NaAuSe2 (P21/c), (010) surface, 12.5 Å film; PET-OMAD-S (machine-learned potential); surface energy: 0.7 J/m2
delafossite AgInO$_{2}$, Hg incorporated on the In sublattice ($\mathrm{Hg_{In}}$), substituted fraction x = 1/7; hybrid DFT (HSE06); calculated widest gap near the Fermi level: 1.208 eV; calculated gap between filled and empty levels: 0.000 eV; largest spin moment on one atom: 0.066 μB; vs experiment: undoped AgInO2 (α, delafossite, R-3m): band gap = 1.92 eV
Ti$_{2}$S$_{3}$ (R-3); DFT (LDA); density of states within about 0.4 eV of the Fermi level: 0.664 states/eV per atom
ZnSnSb$_{2}$ (I-42d), Bi incorporated on the Sb sublattice ($\mathrm{Bi_{Sb}}$), substituted fraction x = 1/16; DFT (r2SCAN); calculated gap between filled and empty levels: 0.000 eV
(11-20)-oriented ordered Mg$_{0.25}$Cd$_{0.5}$Zn$_{0.25}$S surface (R3m), slab thickness = 8.0 Å; WC (remark: doubtful: it includes the strain energy of another functional's geometry); surface energy: 0.5 J/m2
BaLa$_{2}$SnO$_{6}$ (P2$_{1}$/c), vanadium incorporated on the Sn sublattice, substituted fraction x = 1/4; hybrid DFT (HSE06); lattice constant a: 5.789 Å; lattice constant b: 6.306 Å; lattice constant c: 10.47 Å; mean distance from the doped site to its 6 nearest neighbours: 1.986 Å; change in volume per atom: -1.594 %
SrSiV$_{2}$O$_{8}$ (P-3); hybrid DFT (HSE06) (remark: doubtful); mean electron mass: 3.31 m_e
MnNi$_{6}$In (P4/mmm); optPBE-vdW; net moment: 0.6 μB/atom
ordered Cd$_{0.75}$Zn$_{0.25}$Se$_{0.5}$Te$_{0.5}$ (Amm2); hybrid DFT (HSE06); calculated widest gap near the Fermi level: 1.305 eV; calculated gap between filled and empty levels: 1.305 eV
AgIn$_{3}$As$_{2}$Se$_{2}$ (P-4m2), S incorporated on the As sublattice ($\mathrm{S_{As}}$), substituted fraction x = 1/8; r2SCAN+D3(BJ)-ATM; calculated gap between filled and empty levels: 0.000 eV
Ti$_{5}$Te$_{4}$ (I4/m), Pt incorporated on the Ti sublattice ($\mathrm{Pt_{Ti}}$) (12-fold site), substituted fraction x = 1/15; DFT (r2SCAN); lattice constant a: 10.24 Å; lattice constant c: 3.741 Å; mean distance from the doped site to its 12 nearest neighbours: 2.925 Å; change in volume per atom: 0.354 %
(110)-oriented CaAuZn$_{3}$ surface (Cmcm), slab thickness = 20.5 Å; DFT (LDA); calculated band gap: 0.0 eV